Simulation summary

r²SCAN predicts that C_O–Ti_Ga in monoclinic Ga2O3 (charge -1, at a 4-fold site of O and a 6-fold site of Ga, C1 symmetry, atom: the defect's C, with 3 Ga and 1 Ti as neighbours) has a largest wavenumber from the one-atom partial Hessian (rest of the lattice frozen) of 886 1/cm, a middle principal Einstein frequency of the atom with the rest of the lattice held fixed of 671 1/cm and an Einstein wavenumber along the softest principal axis (all other atoms fixed) of 599 1/cm.